We ran B2GP-PLYP-D3(BJ)//ωB97X-D3(BJ) on the electron-induced loss of a singly charged bromine cation from gas-phase GeH₃Br leaving neutral GeH₃ and 2 free electrons (remark: not checked against measurements) and found that its reaction threshold energy from thermochemistry at 0 K is 15.17 eV.